Task: estimate the DFT (PBEsol) result for monoclinic Cs₂HfF₄Cl₂ (C2/m) (remark: doubtful).
Answer: m_e* 3.61 m0

Q: What does PET-OMat-S (machine-learned potential) give for monoclinic Nb₂P₃ (C2/m)?
A: The E_form is -0.58 eV per atom.

Task: estimate the MACE-MPA-0 (machine-learned potential) result for tetragonal MoRu₅Si₄ (P4/mmm).
Answer: V/N 13.1 A^3/atom

Task: estimate the LAK result for hexagonal La₂O₃ (+1% strain applied along the [112̄0] axis).
Answer: computed minimum direct band gap 4.435 eV
Measurements on La2O3 (C-form, Ia-3) find an optical gap of 5.6 eV (film, onset of strong absorption, UV absorption edge).

Q: What does r2SCAN meta-GGA give for tetragonal Y₄Rh₂Co₂BC (I4/mmm) (-1% strain applied along the [001] axis)?
A: The net magnetic moment μ is 0.21 μB/atom.

Q: What does DFT-LDA give for AgPSe (Pnma)?
A: The electronic density of states near the Fermi level (within about 0.4 eV) is 0.146 states/eV per atom.

Task: estimate the TM result for orthorhombic Mn₄Fe₃Pd (Fmmm) (remark: doubtful: it includes the strain energy of another functional's geometry).
Answer: E_form 0.18 eV per atom

Task: estimate the MACE-MPA-0 (machine-learned potential) result for MnFe3 (P4/mmm).
Answer: V/N 11.5 A^3/atom

Task: estimate the HSE12 result for TiAu4 (I4/m) (-1.5% uniaxial strain along [110]).
Answer: computed energy gap 0.00 eV

Task: estimate the r2SCAN meta-GGA result for orthorhombic MoB₄ (Immm).
Answer: density 5.444 g/cm3, average nearest-neighbor distance ⟨d_NN⟩ 1.860 Å, unit cell dimension a 2.964 Å, lattice constant b 4.974 Å, unit-cell edge length c 5.761 Å and average nearest-neighbor distance at the 12-coordinate Mo site 2.280 Å
In experiments on MoB4 (hexagonal), the density is 6.18 g/cm³ (theoretical density from lattice).

Task: estimate the DFT (PBEsol) result for orthorhombic PdNiCuSn (Pmmm) (applied [001]–[010] shear of +3.6%).
Answer: minimum optical phonon frequency ω_min at the Γ point (imaginary modes negative) 113.6 1/cm

Task: estimate the HSE06+D3 result for monoclinic ZrPt₂SSe₅ (Cm).
Answer: computed minimum direct band gap 1.503 eV